F6 Lu1 Sc1 (space group No. 225) by HSE06 hybrid DFT => V/N 18 Å^3/atom
Mg2 Na2 O6 Te1 (space group No. 20) by r2SCAN meta-GGA => V/N 12 Å^3/atom
Fe1 O2 Tl1 (space group No. 167) by r2SCAN meta-GGA => V/N 16 Å^3/atom
Al1 H1 Te1 (space group No. 24) by r2SCAN meta-GGA => V/N 25 Å^3/atom